Formula	System	Method	Remark	Result
bare Ru(0001)	tricarbonyl(trimethylenemethane)ruthenium adsorbed on a full inhibitor layer of (dimethylamino)trimethylsilane (bound by SiMe3(NMe2) → SiC5H14N* + ½ H2; 1.9 per nm²), less one molecule per cell,, 1.57 nm² cell	transition-state theory on rev-vdW-DF2//r2SCAN+rVV10	not checked against measurements; with estimated vibrations	Arrhenius activation energy of molecular desorption (250 °C) 3.35 eV; log10 of the rate constant of molecular desorption in s⁻¹ (150 °C) -21.8; log10 of the rate constant of molecular desorption in s⁻¹ (250 °C) -14.1; log10 of the rate constant of molecular desorption in s⁻¹ (350 °C) -8.9
hydroxylated m-ZrO2(-111) slab carrying 4.5 bridging OH per nm²	bis(cyclopentadienyl)dihydridomolybdenum adsorbed, simulation cell cross-section 1.33 nm²	transition-state theory on optB88-vdW//r2SCAN+rVV10	not checked against measurements; includes a rearrangement of the surface	Arrhenius activation energy of molecular desorption (250 °C) 0.95 eV; log10 of the rate constant of molecular desorption in s⁻¹ (150 °C) 5.9; log10 of the rate constant of molecular desorption in s⁻¹ (250 °C) 8.1; log10 of the rate constant of molecular desorption in s⁻¹ (350 °C) 9.6; log10 of the rate constant of molecular desorption in s⁻¹ (450 °C) 10.6
amorphous Al2O3 with 7.2 OH/nm²	PCl3 adsorbed, simulation cell cross-section 1.11 nm²	transition-state theory on r2SCAN+rVV10	not checked against measurements; includes a surface proton's move; one patch of a glass that a learned potential made; the slab has a lower form	Arrhenius activation energy of molecular desorption (250 °C) 0.66 eV; log10 of the prefactor of molecular desorption in s⁻¹ (250 °C) 16.9; log10 of the rate constant of molecular desorption in s⁻¹ (150 °C) 9.0; log10 of the rate constant of molecular desorption in s⁻¹ (250 °C) 10.5; log10 of the rate constant of molecular desorption in s⁻¹ (350 °C) 11.5; log10 of the rate constant of molecular desorption in s⁻¹ (450 °C) 12.2
bare W(110)	benzaldehyde adsorbed, 1.13 nm² cell	transition-state theory on rev-vdW-DF2//r2SCAN+rVV10	this method missed its lab check on desorption	Arrhenius activation energy of molecular desorption (250 °C) 4.28 eV; log10 of the rate constant of molecular desorption in s⁻¹ (150 °C) -31.0; log10 of the rate constant of molecular desorption in s⁻¹ (250 °C) -21.2; log10 of the rate constant of molecular desorption in s⁻¹ (350 °C) -14.6; log10 of the rate constant of molecular desorption in s⁻¹ (450 °C) -9.9
amorphous SiO2 with 4.1 OH/nm²	tetrakis(dimethylamido)titanium adsorbed, simulation cell cross-section 1.45 nm²	transition-state theory on HSE06-D3(BJ)//r2SCAN+rVV10	not checked against measurements; one patch of a glass that a learned potential made; the slab has a lower form	Arrhenius activation energy of molecular desorption (250 °C) 1.20 eV; log10 of the rate constant of molecular desorption in s⁻¹ (150 °C) 6.0; log10 of the rate constant of molecular desorption in s⁻¹ (250 °C) 8.8; log10 of the rate constant of molecular desorption in s⁻¹ (350 °C) 10.6; log10 of the rate constant of molecular desorption in s⁻¹ (450 °C) 11.9
bare Mo(110) slab	bis(ethylbenzene)molybdenum adsorbed on a full inhibitor layer of acetic acid (bound by AcOH → C2H3O* + O* + ½ H2; 3.9 per nm²), simulation cell cross-section 1.54 nm²	transition-state theory on optB88-vdW//r2SCAN+rVV10	not checked against measurements; its electronic state is in doubt; with estimated vibrations	Arrhenius activation energy of molecular desorption (250 °C) 1.35 eV; log10 of the rate constant of molecular desorption in s⁻¹ (150 °C) 2.3; log10 of the rate constant of molecular desorption in s⁻¹ (250 °C) 5.4; log10 of the rate constant of molecular desorption in s⁻¹ (350 °C) 7.5
bare Cu(111) slab	pentakis(dimethylamido)tantalum adsorbed on a full inhibitor layer of acetylacetone (enol) (bound by Hacac → C5H7O2* + ½ H2; 2.7 per nm²), less one molecule per cell,, simulation cell cross-section 1.48 nm²	transition-state theory on r2SCAN+rVV10	not checked against measurements; with estimated vibrations	Arrhenius activation energy of molecular desorption (250 °C) 0.93 eV; log10 of the prefactor of molecular desorption in s⁻¹ (250 °C) 19.6; log10 of the rate constant of molecular desorption in s⁻¹ (150 °C) 8.5; log10 of the rate constant of molecular desorption in s⁻¹ (250 °C) 10.6; log10 of the rate constant of molecular desorption in s⁻¹ (350 °C) 12.1
amorphous HfO2 with 6.7 OH/nm²	dimethylbis(methylcyclopentadienyl)hafnium adsorbed on a full inhibitor layer of acetic acid (bound by AcOH + OH* → C2H3O2* + H2O; 6.7 per nm²), simulation cell cross-section 1.19 nm²	transition-state theory on optB88-vdW//r2SCAN+rVV10	not checked against measurements; one patch of a glass that a learned potential made; with estimated vibrations	Arrhenius activation energy of molecular desorption (250 °C) 0.98 eV; log10 of the rate constant of molecular desorption in s⁻¹ (150 °C) 6.7; log10 of the rate constant of molecular desorption in s⁻¹ (250 °C) 9.0; log10 of the rate constant of molecular desorption in s⁻¹ (350 °C) 10.5
O-covered TiN(111) (1 ML O in the sites the next N layer would occupy), 1/3 of the O carrying H	MoCl5 adsorbed on a full inhibitor layer of trimethoxy(propyl)silane (bound by Si(nPr)(OMe)3 + H* → SiC5H13O2* + CH4O; 1.8 per nm²), less one molecule per cell,, simulation cell cross-section 1.62 nm²	transition-state theory on r2SCAN+rVV10	not checked against measurements; each molecule is taken to wait as the bound ion; the adsorbed precursor is ionized, so this holds only at about one per cell; with estimated vibrations	Arrhenius activation energy of molecular desorption (400 °C) 2.33 eV; log10 of the prefactor of molecular desorption in s⁻¹ (400 °C) 16.8; log10 of the rate constant of molecular desorption in s⁻¹ (250 °C) -5.6; log10 of the rate constant of molecular desorption in s⁻¹ (400 °C) -0.6; log10 of the rate constant of molecular desorption in s⁻¹ (550 °C) 2.6
bare Pt(111) slab	ethanol adsorbed, simulation cell cross-section 1.07 nm²	transition-state theory on optB88-vdW//r2SCAN+rVV10	not checked against measurements; its electronic state is in doubt	Arrhenius activation energy of molecular desorption (250 °C) 0.61 eV; log10 of the rate constant of molecular desorption in s⁻¹ (150 °C) 9.1; log10 of the rate constant of molecular desorption in s⁻¹ (250 °C) 10.5; log10 of the rate constant of molecular desorption in s⁻¹ (350 °C) 11.5; log10 of the rate constant of molecular desorption in s⁻¹ (450 °C) 12.1
amorphous Si3N4 surface with 4.3 NH2 nm⁻² and 4.3 NH nm⁻²	RuO4 adsorbed, simulation cell cross-section 1.16 nm²	transition-state theory on HSE06-D3(BJ)//r2SCAN+rVV10	not checked against measurements; an electron probably moves on adsorption; its electronic state is in doubt; one patch of a glass that a learned potential made; the slab has a lower form	Arrhenius activation energy of molecular desorption (250 °C) 0.67 eV; log10 of the rate constant of molecular desorption in s⁻¹ (150 °C) 9.8; log10 of the rate constant of molecular desorption in s⁻¹ (250 °C) 11.4; log10 of the rate constant of molecular desorption in s⁻¹ (350 °C) 12.4; log10 of the rate constant of molecular desorption in s⁻¹ (450 °C) 13.1
unpassivated, adsorbate-free p(2x2) Ge(100) with asymmetric surface dimers	BCl3 adsorbed, simulation cell cross-section 1.28 nm²	transition-state theory on optB88-vdW//r2SCAN+rVV10	not checked against measurements; the adsorbed molecule has a nearly broken bond	Arrhenius activation energy of molecular desorption (250 °C) 0.79 eV; log10 of the rate constant of molecular desorption in s⁻¹ (150 °C) 6.4; log10 of the rate constant of molecular desorption in s⁻¹ (250 °C) 8.2; log10 of the rate constant of molecular desorption in s⁻¹ (350 °C) 9.4; log10 of the rate constant of molecular desorption in s⁻¹ (450 °C) 10.3